The P_Al defect in Al7 N8 Sc1 (space group Cm) (chemically ordered alloy, 2a site, 4 N neighbors, mean bond length 1.91 Å) was studied in HSE06 hybrid DFT, where its maximum stable charge state equals 2 e. Within DD-RSH-CAM, the Pdᵢ defect in B-Ta₂O₅ (remark: a further charge may be stable; a lower state may be missing; this method missed its lab check) is found to have a maximum stable charge state of 4 e and a lowest value of q among the stable charge states of 0.00 e.